DFT results

Q: What does MACE-MPA-0 (machine-learned potential) give for Co$_{3}$Pd$_{2}$Ni$_{3}$ [P3m1]?
A: The atomic volume is 12.3 Å³ per atom.